{"compound": "adsorbate-free amorphous HfO2", "system": "bis(ethylcyclopentadienyl)ruthenium adsorbed on a full inhibitor layer of (dimethylamino)trimethylsilane (bound by SiMe3(NMe2) → SiC3H9* + C2H6N*; 0.8 per nm²), 1.19 nm² cell", "method": "transition-state theory on rev-vdW-DF2//r2SCAN+rVV10", "remark": "not checked against measurements; one patch of a glass that a learned potential made; with estimated vibrations", "molecular desorption activation energy from the local Arrhenius slope at 250 °C [eV]": 0.82, "log10 of the molecular desorption rate constant in s⁻¹ at 150 °C": 8.5, "log10 of the molecular desorption rate constant in s⁻¹ at 250 °C": 10.4, "log10 of the molecular desorption rate constant in s⁻¹ at 350 °C": 11.6}